DFT results

fluorite-type barium chloride, under an applied pressure of 6 GPa | GW (G₀W₀@PBE) | calculated band gap: 8.01 eV
kotulskite (palladium monotelluride) | r2SCAN | bulk modulus B: 104 GPa
GaAlAs₂ (P3m1, #156), +2.4% uniaxial deformation along [0001] | PBEsol | cell parameter a: 3.994 angstrom | cell length c: 6.758 angstrom | D_calc: 4.385 g/cm3 | average nearest-neighbour interatomic distance: 2.466 angstrom | d_min(As–first shell): 2.462 angstrom | maximum distance from As to its first-shell neighbors: 2.508 angstrom
LiC (Immm, #71), -0.8% equibiaxial strain in (001) | LDA | E_strained − E_unstrained: 0.958 meV/atom | mean in-plane stress σ_∥ (positive = tensile): -1.139 GPa